Computed values

ωB97X-D3(BJ) gives the gas-phase insertion pathway from CuCl + SiHCl to Cu(SiHCl2) a reaction entropy at 298 K and 1 bar of -149.0 J/(mol K) and a zero-point contribution to the reaction enthalpy of 10.9 kJ/mol.
ωB97X-D3(BJ) predicts that the gas-phase reaction Mo(N(CH3)2)4 + Si(OH)(NH2)3 → Mo(OSi(NH2)3)(N(CH3)2)3 + HN(CH3)2 (second reactant: a molecular model of a silanol on nitride; surface modeled: silicon nitride) (remark: the new group bends back onto the metal, which a surface may not allow) has a reaction entropy at 298 K and 1 bar of -6.9 J/(mol K) and a zero-point contribution to the reaction enthalpy of 7.6 kJ/mol.
ωB97X-D3(BJ) gives the gas-phase reaction Al(CH3CH(CH3)O)(CH3)2 + B(OH)(OSiH3)2 → Al(OB(OSiH3)2)(CH3)2 + CH3CH(CH3)OH (second reactant: a molecular model of boron's hydroxyl; surface modeled: silica) (remark: the new group bends back onto the metal, which a surface may not allow) a reaction entropy at 298 K and 1 bar of -22.3 J/(mol K) and a zero-point contribution to the reaction enthalpy of -0.1 kJ/mol.
ωB97X-D3(BJ) gives the gas-phase exchange reaction of (TMEDA)NiCl2 with SiH(CH3)3 yielding (TMEDA)NiHCl and SiCl(CH3)3 (tmeda: tetramethylethylenediamine) (remark: a ground state's spin is unsure) a reaction entropy at 298 K and 1 bar of 8.1 J/(mol K) and a zero-point contribution to the reaction enthalpy of -4.4 kJ/mol.
ωB97X-D3(BJ) predicts that RhCl(PF3)2 + SiH2I2 → RhI(PF3)2 + SiH2ClI (gas-phase ligand exchange) has a reaction entropy at 298 K and 1 bar of 0.1 J/(mol K) and a zero-point contribution to the reaction enthalpy of 0.7 kJ/mol.
ωB97X-D3(BJ) predicts that Rh(Me-amd)(CO)2(g) + HCl(g) → RhCl(CO)2(g) + HMe-amd(g) (HMe-amd: N,N'-dimethylacetamidine, Me-amd: N,N'-dimethylacetamidinate) has a reaction entropy at 298 K and 1 bar of 50.5 J/(mol K).
ωB97X-D3(BJ) predicts that the gas-phase oxidative addition Ru(chd)(CO)2 + HBr → RuH(chd)Br(CO)2 (chd: 1,3-cyclohexadiene) (remark: the path may end in a higher isomer of the product) has a reaction entropy at 298 K and 1 bar of -159.5 J/(mol K) and a zero-point contribution to the reaction enthalpy of 11.2 kJ/mol.
ωB97X-D3(BJ) gives the gas-phase abstraction Mo(PhMe)2 + OH → Mo(cyclo[C(CH2)CHCHCHCHCH])(PhMe) + H2O a reaction entropy at 298 K and 1 bar of 24.0 J/(mol K) and a zero-point contribution to the reaction enthalpy of 0.6 kJ/mol.
ωB97X-D3(BJ) gives the gas-phase oxidative addition Rh(CH2CHCH2)(CO)2 + Cl2 → Rh(CH2CHCH2)Cl2(CO)2 a reaction entropy at 298 K and 1 bar of -158.8 J/(mol K) and a zero-point contribution to the reaction enthalpy of 8.3 kJ/mol.
ωB97X-D3(BJ) predicts that the Si(CH3)3 + HCl abstraction channel of the gas-phase Cl + SiH(CH3)3 reaction has a reaction entropy at 298 K and 1 bar of 27.5 J/(mol K) and a zero-point contribution to the reaction enthalpy of -6.4 kJ/mol.